Simulation summary

Crystal; Symmetry; System; Theory; Remark; Result
InBa₃Se₄Br; I4/mcm; Mg atom occupying an In lattice site (MgIn); r²SCAN+rVV10 with HSE06 band edges; -; "zero-phonon energy for electron capture at a centre of charge 0 2.48 eV; lattice relaxation energy for electron capture by the 0 charge state 0.98 eV; ⟨ħω⟩ (e⁻ capture, initial q = 0) 16 meV; lower limit on the Huang–Rhys factor for electron capture by a center of charge 0 60.5; classical energy barrier to non-radiative electron capture by the defect in charge state 0 0.58 eV; emission peak energy for radiative electron capture in charge state 0 1.50 eV"
MgTeO₄; P2/c; vacancy on the O sublattice (VO), site 4g at 0.24 0.12 0.59; r²SCAN with HSE06 band edges; further charges may be stable; "number of unpaired electrons (q = +2) 0.00; number of unpaired electrons (q = +1) 1; number of unpaired electrons (q = 0) 0.00"